## the gas-phase oxidative addition RhCl(CO) + Si2H6 → Rh(SiH3)2Cl(CO)
ωB97X-D3(BJ) results
ΔS_rxn at 298 K and 1 bar: -153.4 J/(mol K)
ΔZPE_rxn: 9.8 kJ/mol

## gas-phase reaction MoOCl4 + SiH3OH → MoO(OSiH3)Cl3 + HCl, second reactant: a molecular model of a lone silanol, in its smallest model; surface modeled: silica
ωB97X-D3(BJ) results
ΔS_rxn at 298 K and 1 bar: -9.1 J/(mol K)
ΔZPE_rxn: -7.8 kJ/mol